Q: What does HSE06+D3 give for ordered BCl0.5Br2.5 in No. 6 (at a pressure of 4 GPa)?
A: The mean atomic volume is 24.0 Å3/atom.

Q: What does HSE06 give for LaScPt2Zn in No. 119 (-1.5% isotropic strain within the (001) plane)?
A: The mean atomic volume is 20.6 Å3/atom.

Q: What does PET-OMAD-S (machine-learned potential) give for Pb3ZnTe4 in No. 12?
A: The mean atomic volume is 30.4 Å3/atom.

Q: What does r2SCAN+rVV10 give for K3Cu3As2 in No. 166?
A: The mean atomic volume is 23.8 Å3/atom.

Q: What does PBEsol give for Cd6Te5S in I222?
A: The mean atomic volume is 28.8 Å3/atom.

Task: estimate the BEEF-vdW result for Ti4NbMo3N4 in No. 107.
Answer: mean atomic volume 12.3 Å3/atom

Task: estimate the PBEsol result for CsLi2Sb in Pmmn.
Answer: mean atomic volume 30.7 Å3/atom

Task: estimate the LDA result for LiAsCO in No. 63.
Answer: mean atomic volume 16.7 Å3/atom